First-principles data

- BeZn3Se4 [P-43m], S substituting for Se, 1 in 16: r2SCAN+D4 calculated max. energy gap near E_F 2.562 eV, calculated highest occupied to lowest unoccupied eigenvalue gap 2.562 eV
- (100)-oriented YbRu2Ge2 surface [I4/mmm], 8.4 Å thick film: r²SCAN (remark: doubtful: the average over energy may be far from the value at the Fermi level itself, and can even change the other way) density of electronic states g(E) within roughly 0.2 eV on either side of the Fermi level 1.773 states/eV per atom
- ordered Zr0.125Ti0.875Se [Cm]: PET-MAD-S 1.6 (machine-learned potential) (remark: doubtful: the cells may differ in a second way, such as a distortion that only some of them made, so their differences needn't come from the stated change) mixing enthalpy with respect to Pnma TiSe and Pnma ZrSe 8.768 meV per atom
- BaCaAsF, slab model of the (101) surface, ~8 Å thick, indexed on the ordered crystal's axes: HSE calculated direct gap E_g,dir 2.091 eV
- (110)-oriented Pb3SnSe3Te surface [P4mm], 6.3 Å thick film: HISS calculated direct gap E_g,dir 1.272 eV
- (11-20)-oriented BaIr surface [R-3m], 4.4 Å thick film: DFT-LDA (remark: doubtful: it includes the strain energy of another functional's geometry) E_surf 1.04 J m⁻²
- Fe2CoAl [Pmmm]: vdW-DF2 density of electronic states g(E) within roughly 0.4 eV on either side of the Fermi level 0.771 states/eV per atom, spin polarization ratio near the Fermi energy -16.64 %, largest single-site spin moment (m_max) 2.416 Bohr magnetons
- NbWMo [C2/m]: HSE calculated energy band gap 0.00 eV
- RuPdGaAl [Pmmm], mercury-on-gallium substitution, 1 out of 8: HSE substitution energy E_sub 1.91 eV
- TaW4N5 [Cm], neutral oxygen interstitial, 30-atom cell, μ_i = μ_i(pure element): r²SCAN formation enthalpy 3.43 eV
- potassium dioxodithiomolybdate [C2/c]: HSE mean atomic volume 24.5 Å³/atom
- ZrSn4S2Se8 [Cm]: r2SCAN+D3(BJ) directionally averaged hole effective mass (harmonic mean) 0.372 m_e
- SrMg2PtIn [I4mm], (100) surface, 6.6 Å film: r²SCAN E_surf 0.85 J m⁻²
- Sc3BiS6 [P2_1/m]: HSE mean atomic volume 20.9 Å³/atom
- (110)-oriented LaCN2F surface [P2_1/m], 6.3 Å thick film: r2SCAN+rVV10 (remark: doubtful: the cells may differ in a second way, such as a distortion that only some of them made, so their differences needn't come from the stated change) ionisation energy 5.59 eV
- Ti2TaMo2 [R-3m], neutral titanium monovacancy, 35 atoms/cell: r2SCAN+rVV10 density of electronic states g(E) within roughly 0.4 eV on either side of the Fermi level 1.016 states/eV per atom
- Ti5In [Amm2], (010) surface, 5.9 Å film: r²SCAN (remark: doubtful: the cells may differ in a second way, such as a distortion that only some of them made, so their differences needn't come from the stated change) work function φ 3.88 eV
- NaSrVF6 [P312]: r²SCAN lattice constant a 5.514 Å, unit-cell edge length c 5.073 Å
- lithium niobite (LiNbO2), rhenium-on-niobium substitution, 1 out of 8: vdW-DF-cx total spin moment per cell 1.978 Bohr magnetons, largest single-site spin moment (m_max) 0.664 Bohr magnetons
- (100)-oriented ordered Mg0.2Zn0.8Se surface [I-4], 13.5 Å thick film: DFT-LDA calculated energy band gap 0.99 eV
- KBa2BiO5 [Immm], (100) surface, 8.6 Å film: r2SCAN+rVV10 ionisation energy 4.18 eV
- Ca4GeTe5 [I4]: GGA-PBEsol (remark: doubtful) m_e* 0.39 m_e
- Ca3Pt2Ni7 [R-3m], neutral nickel antisite on the platinum site, 36 atoms/cell: GGA-PBEsol (remark: doubtful) total spin moment per cell 6.45 Bohr magnetons
- Ge3Pb5 [Fmm2]: GGA-PBEsol mean atomic volume 33.5 Å³/atom